Simulation summary

With r²SCAN, we obtain for Fe$_{2}$GaV in P4/mmm, No. 123 (lattice fixed to that of VGaRu$_{2}$) (remark: doubtful) a lowest zone-center optical phonon frequency (negative if imaginary) of 81.87 cm^-1.
Calculations on LaAg$_{5}$Ba$_{2}$Se$_{5}$S in Cm, No. 8 (biaxially strained by -1% in the (010) plane) with r²SCAN yield a lowest zone-center optical phonon frequency (negative if imaginary) of 32.20 cm^-1, a relative permittivity ε$_{r}$ (electronic contribution, averaged over directions) of 7.036 and a directionally averaged long-wavelength refractive index of 2.653.
Calculations on Zn$_{2}$Cd$_{2}$S$_{3}$Te in R3m, No. 160 (biaxially strained by -3% in the (0001) plane) with SG4 yield a lowest zone-center optical phonon frequency (negative if imaginary) of 16.46 cm^-1.
Calculations on PdTa in P4/nmm, No. 129 ([100] axis strained uniaxially by -1.6%) with EAM (force field) yield a lowest zone-center optical phonon frequency (negative if imaginary) of 112.5 cm^-1.
With PET-MAD-S 1.6 (machine-learned potential), we obtain for AgInTe2O8 in C2/m (+3% biaxial strain in the (001) plane) (remark: doubtful: it relaxed to a cell whose proportions differ from the given one's by over 8%) a lowest zone-center optical phonon frequency (negative if imaginary) of 52.42 cm^-1.
With MEAM (force field), we obtain for L12 Pt3Ni in Pm-3m (+4.5% shear strain between [110] and [001]) a lowest zone-center optical phonon frequency (negative if imaginary) of 120.2 cm^-1.
Calculations on MgPtPdAl in F-43m with HSE yield a lowest zone-center optical phonon frequency (negative if imaginary) of 108.5 cm^-1.
Calculations on CdPt5As in P4/mmm with HSE12 yield a lowest zone-center optical phonon frequency (negative if imaginary) of 69.02 cm^-1.
Calculations on SnZn$_{3}$Mg$_{3}$O$_{8}$ in C2/m, No. 12 (lattice fixed to that of Mg$_{3}$Zn$_{3}$GeO$_{8}$) with GGA-PBEsol yield a lowest zone-center optical phonon frequency (negative if imaginary) of 87.87 cm^-1, a relative permittivity ε$_{r}$ (electronic contribution, averaged over directions) of 4.048 and a directionally averaged long-wavelength refractive index of 2.012.
With GFN1-xTB (tight binding), we obtain for Ga$_{4}$In$_{3}$P$_{4}$As$_{3}$ in R3m, No. 160 a lowest zone-center optical phonon frequency (negative if imaginary) of 10.36 cm^-1.
With r²SCAN, we obtain for Sc$_{3}$Se$_{2}$S$_{2}$ in C2/m, No. 12 a lowest zone-center optical phonon frequency (negative if imaginary) of 103.4 cm^-1.
With r²SCAN, we obtain for Cu$_{2}$Nb$_{3}$ in I4/mmm, No. 139 (at 4 GPa) a lowest zone-center optical phonon frequency (negative if imaginary) of 105.9 cm^-1.